DFT results

[PBE+U] Gd9Co7In14 (Fm-3m): lattice constant a = 13.95 Å
[PBEsol] zincblende InAs (No. 216): lattice constant a = 6.091 Å, density = 5.577 g/cm³, mean distance to the nearest neighbour = 2.638 Å, shortest distance from In to another atom = 2.638 Å; vs expt.: a = 6.058 Å (zincblende, 300 K), density 5.667 g/cm³ (cubic, 300 K)
[PBE+U] Li2GdLaSi3 (Cmcm): lattice constant a = 4.427 Å, lattice constant b = 18.58 Å, lattice constant c = 6.741 Å
[PBE+U] YErFe2O6 (Pmc21): lattice constant a = 7.685 Å, lattice constant b = 5.301 Å, lattice constant c = 5.619 Å
[PBE] monoclinic ordered GeS0.5Se1.5 (No. 5), +0.8% uniaxial strain along [001]: lattice constant a = 11.08 Å, lattice constant b = 6.094 Å, lattice constant c = 6.000 Å, density = 3.980 g/cm³, mean distance to the nearest neighbour = 2.332 Å, shortest distance from Ge to its first shell of neighbours = 2.266 Å
[PBEsol] ZrO2 (P42/nmc), +3% uniaxial strain along [001]: lattice constant a = 3.576 Å, lattice constant c = 5.331 Å, density = 6.003 g/cm³, mean distance to the nearest neighbour = 2.065 Å, shortest distance from O to its first shell of neighbours = 2.065 Å, longest distance from O to its first shell of neighbours = 2.065 Å; vs expt.: unstrained ZrO2 (tetragonal, P42/nmc): a = 5.11 Å (face-centred fluorite-type cell), density 6.1 g/cm³
[r²SCAN] tetragonal Al2Ru4NbTi (No. 123), -2% biaxial strain in the (001) plane: lattice constant a = 4.230 Å, lattice constant c = 6.212 Å, density = 8.949 g/cm³, mean distance to the nearest neighbour = 2.619 Å, shortest distance from Al to its first shell of neighbours = 2.614 Å, longest distance from Al to its first shell of neighbours = 2.634 Å
[PBE] rhombohedral WTaC2 (No. 166): lattice constant a = 3.134 Å, lattice constant c = 15.31 Å, density = 14.87 g/cm³, mean distance to the nearest neighbour = 2.209 Å